Computed values

Crystal, Symmetry, Case, Method, Remark, Result
zinc-blende GeSi, F-43m, interstitial C, DD-RSH-CAM, a lower state may be missing; this method missed its lab check on levels, "spectral width of the emission at T = 300 K (e⁻ capture, initial q = +1) 0.23 eV"
trifluoroacetylacetone (enol) adsorbed on α-cristobalite SiO2(101) with 2.4 OSiMe3 and 2.4 OH per nm², -, "coverage 0.61 per nm², reacted: C6H8O2F3 (with CH3 from the surface, on Si), 1 O-H bond opened and 1 O-H bond formed", r2SCAN+rVV10, not checked against measurements; one of several forms of this termination; other products may be lower, "adsorption energy with surface reaction, referenced to the gas-phase molecule (exothermic negative) -1.55 eV"
hydroxyl-terminated monoclinic HfO2(-111) with 2.3 terminal and 2.3 bridged OH per nm², -, "band of the rock of CH3 bonded to Si (mixed with the antisymmetric Si-C stretch of CH3 bonded to Si; the 3rd highest in wavenumber of 3 such; 3 modes per cell) at the reacting site after the step O-H* + SiMe3(NMe2) → O-SiMe3* + HNMe2, 1.3 nm² cell", r2SCAN+rVV10, such values missed their lab check in r2SCAN+rVV10; the product may have lower forms, harmonic wavenumber of the lowest mode in the band 651 cm^-1; harmonic frequency ω of the band's highest-frequency mode 687 cm^-1
"Si-terminated TiSi2(111) surface (C54 structure) dosed in turn with Ti(C6H6)2, SiHCl3 and H2 during thermal ALD of TiSi2", -, "doses: 10 Pa for 2 s then 100 Pa for 10 s then 100 Pa for 10 s, with 5 s purges", a mean-field microkinetic model on optB88-vdW//rev-vdW-DF2 (worse than guessing on published processes), "this model missed its lab check; the model has no sink for the precursor's carbon, so any that stays limits growth; saturation is unsure, as dense layers rebuild the surface; etching; that may be false, as this functional puts deposition too far uphill; the amount may depend on the film's assumed reach", net per-cycle Si growth at 300 °C -10 atoms/nm²; net per-cycle Ti growth at 300 °C -5.0 atoms/nm²
low-density amorphous structure of InGaZnO4 at 4.75 grams per cubic centimetre, -, "O atom (bonded to 2 In, 1 Ga and 1 Zn; 2.91 Å from the defect) at an O vacancy (charge 0; the missing O was bonded to 3 In and 1 Ga; nearest metals In at 1.6 Å, In at 2.2 Å, In at 2.5 Å, Ga at 2.6 Å and Zn at 3.4 Å)", r2SCAN, such values missed their lab check; a learned potential made the glass, ¹⁷O quadrupolar coupling constant C_Q 1.00 MHz; electric field gradient asymmetry parameter 0.64
amorphous phase of In-Ga-Zn-O with 2:1:2 cation stoichiometry, -, "O atom (bonded to 1 In, 1 Ga and 1 Zn; 3.44 Å from the defect) at an O vacancy holding one H (charge +1; as H on metal; the missing O was bonded to 2 In and 2 Zn; nearest metals In at 2.1 Å, In at 2.3 Å, Zn at 2.5 Å, Zn at 3.1 Å and In at 3.7 Å)", HSE06 on r2SCAN geometries, such values missed their lab check; a learned potential made the glass, ¹⁷O quadrupolar coupling constant C_Q 4.34 MHz
oxygen vacancy (V_O) in amorphous gallium zinc oxide with Ga:Zn = 5:1, -, -, HSE06 (relaxed in HSE06), a learned potential made the glass; not checked against measurements; the RPA puts such levels lower in energy, "σ[ε(+2/0)] over samples, each charge at its lowest-energy site 0.15 eV"
"perovskite SrTiO3:La,Li (1 La_Sr + 1 Li_Sr per 8 f.u.)", -, "lowest arrangement found, stress-free, space group Amm2, pseudocubic axes a ≤ b ≤ c", PBEsol, not checked against measurements; omits the quantum motion that keeps real SrTiO3 non-polar; includes local shifts around the defects, polar displacement parallel to a averaged over titanium sites 0.000 Å; site-averaged Ti polar displacement δb 0.098 Å; average Ti polar off-centering along c 0.098 Å
an isolated pair of neutral Cd atoms, -, "lowest electronic state found, classical scattering by the repulsive part of the potential, by centre-of-mass energy", scalar-relativistic Hartree-Fock, not checked against measurements, transport cross-section σtr at E = 100 eV 5.50 Å²; transport cross-section σtr at E = 300 eV 3.53 Å²; transport cross-section σtr at E = 1000 eV 1.95 Å²; transport cross-section σtr at E = 3000 eV 1.07 Å²
the reaction CHCHCHCC* + O* → CCHCHCC* + OH* on Mo(111), -, -, rev-vdW-DF2, not checked against measurements, "reaction energy E_rxn, non-interacting separate adsorbates 0.59 eV"
reaction step from WCl6* and AlH2* to WCl5* and AlH2Cl* on the W(110) facet, -, -, harmonic transition-state theory on optB88-vdW//rev-vdW-DF2, "the same calculation in rev-vdW-DF2 missed its lab check on barriers; only an estimate, as no saddle converged", "log10 of the forward rate constant in site⁻¹ s⁻¹ at 200 °C and unit coverages 9.2; log10 of the forward rate constant in site⁻¹ s⁻¹ at 300 °C and unit coverages 9.8; log10 of the forward rate constant in site⁻¹ s⁻¹ at 400 °C and unit coverages 10.3; lg(k_rev/s⁻¹) at 300 °C, site-normalised, unit coverages -22.7"
an isolated pair of neutral Cs and Au atoms, -, "lowest electronic state found, relative to the separate atoms", scalar-relativistic Hartree-Fock, not checked against measurements, interatomic potential at 1.5 Å 43.36 eV; interatomic potential at 1.6 Å 29.10 eV; interatomic potential at 1.8 Å 13.27 eV; interatomic potential at 2 Å 6.091 eV; interatomic potential at 2.2 Å 2.661 eV; interatomic potential at 2.4 Å 0.884 eV